At the r2SCAN meta-GGA level, NbTaTl₄Rb₂Se₈ (space group No. 111) (remark: doubtful: the cell and its end members may not have kept one structure) shows a RbTl₂NbSe₄–RbTl₂TaSe₄ mixing energy (I4̄2m endmembers as reference) of 0.034 meV/atom.